Simulation summary

* NiFeTeO6 (space group P4_2nm), temperature: 600 K: r²SCAN+U frequency below which heat is carried in 100 nm grains (50%) 108 cm-1, frequency below which heat is carried in 100 nm grains (90%) 258 cm-1
* KMgH3 (potassium magnesium hydride) (space group Pm-3m), temperature: 300 K: r²SCAN frequency below which heat is carried in 100 nm grains (50%) 118 cm-1, frequency below which heat is carried in 100 nm grains (90%) 286 cm-1
* Ba3Sc2F12 (space group P4/mbm), temperature: 300 K: r²SCAN frequency below which heat is carried in 100 nm grains (50%) 53 cm-1, frequency below which heat is carried in 100 nm grains (90%) 278 cm-1
* Mn2PtS6 (space group C2/m), temperature: 300 K: r²SCAN+rVV10 frequency below which heat is carried in 100 nm grains (50%) 92 cm-1, frequency below which heat is carried in 100 nm grains (90%) 162 cm-1